crystal; space group; theory; result
ZrCoGe3; No. 57; r²SCAN; ρλ along the worst axis 42.4 ×10⁻¹⁶ Ω m²
Ba6AgN; R-3; r²SCAN; "ρλ along the worst axis 57.6 ×10⁻¹⁶ Ω m²; spin polarization P of the electric current 49 %"
CaNiPN; P4/nmm; r²SCAN; ρλ along the worst axis 65.4 ×10⁻¹⁶ Ω m²
InSnSe; No. 139; r2SCAN+rVV10; ρλ along the worst axis 32.3 ×10⁻¹⁶ Ω m²
Mg6PtZn5; No. 10; r²SCAN; ρλ along the worst axis 15.8 ×10⁻¹⁶ Ω m²
Ta3V3Rh2; No. 155; r²SCAN; ρλ along the worst axis 16.4 ×10⁻¹⁶ Ω m²
Ti2NbSe4; No. 12; r²SCAN; ρλ along the worst axis 94.3 ×10⁻¹⁶ Ω m²
Hf6CoGa2; No. 189; r²SCAN; "ρλ along the worst axis 24.9 ×10⁻¹⁶ Ω m²; spin polarization P of the electric current 8 %"
MnPtRhO6; No. 163; r²SCAN; "ρλ along the worst axis 59.4 ×10⁻¹⁶ Ω m²; spin polarization P of the electric current -99 %"
Ti7Nb3; No. 71; r²SCAN; "ρλ along the worst axis 14.1 ×10⁻¹⁶ Ω m²; spin polarization P of the electric current 5 %"
Mn2NiRhN; No. 123; r²SCAN; ρλ along the worst axis 15.9 ×10⁻¹⁶ Ω m²
MgTi4S8; No. 166; r²SCAN; "ρλ along the worst axis 112 ×10⁻¹⁶ Ω m²; spin polarization P of the electric current 18 %"